DFT results

hafnium diboride [P6/mmm, hexagonal], solute K atoms, Δμi ≤ 0 and vacancy E_f ≥ 0 as the only bounds on the rich limits, no limits from other compounds; optB86b-vdW on r2SCAN geometries (remark: the same calculation in r2SCAN missed its lab check; may not be converged with the cell's size; this route is in doubt); activation energy for Hf-vacancy-mediated diffusion at equilibrium under Hf-rich conditions, referenced to the most stable site: 10.60 eV; B-rich equilibrium activation enthalpy of diffusion via V_Hf, with its most stable site as the zero of energy: 7.48 eV
hafnium(IV) carbide [Fm3̄m, cubic], solute Ir atoms, Δμi ≤ 0 and vacancy E_f ≥ 0 as the only bounds on the rich limits, no limits from other compounds; optB86b-vdW on r2SCAN geometries (remark: the same calculation in r2SCAN missed its lab check); activation energy for Hf-vacancy-mediated diffusion at equilibrium under Hf-rich conditions, referenced to the most stable site: 12.53 eV; Hf-rich equilibrium activation enthalpy of diffusion via V_C, with its most stable site as the zero of energy: 3.25 eV; C-rich equilibrium activation enthalpy of diffusion via V_Hf, with its most stable site as the zero of energy: 11.11 eV; activation energy for C-vacancy-mediated diffusion at equilibrium under C-rich conditions, referenced to the most stable site: 7.50 eV